First-principles data

Within DFT (r2SCAN), self-trapped holes (a peroxide at charge +2) in amorphous Ga-Zn oxide (Ga:Zn = 1:1) (Fermi level at the conduction band minimum, against the perfect film) (remark: a learned potential made the glass; not checked against measurements, and a related check on crystals missed) is found to have a formation-energy standard deviation over sites, Fermi level set at the VBM, charge +2 of 0.47 eV.